{"compound": "WFe5Al4", "space_group": "P4/mmm", "method": "r2SCAN", "tungsten 5d density of states at the Fermi energy per eV per tungsten atom": 0.44, "iron 3d density of states at the Fermi energy per eV per iron atom": 0.75, "aluminum 3p density of states at the Fermi energy per eV per aluminum atom": 0.13}
{"compound": "Cs2Bi2MnS5", "space_group": "Pnma", "method": "r2SCAN+rVV10", "shear modulus [GPa]": 17.7, "Young modulus [GPa]": 45.2, "Poisson ratio": 0.27, "crystal density [g/cm3]": 5.01, "bulk modulus under hydrostatic loading [GPa]": 33.1, "universal anisotropy index A^U": 0.18}
{"compound": "sodium hexafluoroplatinate", "space_group": "P321", "method": "r2SCAN", "bulk-to-shear modulus ratio": 2.83, "longitudinal speed of sound [km s⁻¹]": 3.30, "transverse speed of sound [km s⁻¹]": 1.62, "average sound velocity [km s⁻¹]": 1.82, "θD [K]": 224, "minimum lattice thermal conductivity [W/m·K]": 0.62}
{"compound": "CsHgNpTe3", "space_group": "Cmcm", "method": "r2SCAN+rVV10", "NN Hg–Te separation [Å]": 2.79, "NN Np–Te separation [Å]": 3.18, "NN Cs–Te separation [Å]": 3.81}
{"compound": "C4H4O2N2", "space_group": "P21/c", "method": "r2SCAN+rVV10", "DOS effective mass md* of the conduction band [m₀]": 5.5, "CB effective density of states at room temperature [cm^-3]": 3.3e+20, "energy offset of the second conduction band from the first [eV]": 0.00, "effective mass of a hole (m*h) [m₀]": 3.6, "mdh* [m₀]": 8.4, "VB effective density of states at room temperature [cm^-3]": 6.1e+20}
{"compound": "Sr2PtCuN", "space_group": "P4/mmm", "method": "r2SCAN", "absorption cross section per unit volume of a small sphere in water from 400 to 700 nm [μm²/μm³]": 14, "absorption cross section per unit volume of a small sphere in water from 700 to 1350 nm [μm²/μm³]": 3.8}
{"compound": "Rb4OBrCl", "space_group": "Cmcm", "method": "r2SCAN+rVV10", "hull distance [meV per atom]": 35, "cohesive energy of the solid [eV per atom]": 2.96, "crystal density [g/cm3]": 3.27}
{"compound": "Ba2AcNpO6", "space_group": "P21/c", "method": "r2SCAN+U", "highest spin moment in any atom-centred sphere [Bohr magnetons]": 1.85, "energy difference E_non-AM − EAM between the most stable non-altermagnetic and altermagnetic orders [meV per magnetic atom]": -0.7}